Formula, Case, Functional, Remark, Activation energy Ea with respect to the adsorbed reactant state [eV], Relative TS energy (separated reactants = 0) [eV], Reverse activation barrier [eV]
F/Si(100)-(2×1) with F-Si-Si-F dimers, "etch step (*O)(*Si)(*SiF)SiF + HF(g) → (*O)(*SiF)SiF2 + *SiH (HF breaking the Si-Si back bond; O inserted in one of its back bonds), 1.18 nm² cell", rev-vdW-DF2//r²SCAN+rVV10, r2SCAN+rVV10 missed its lab check on barriers, 1.47, 1.09, 2.37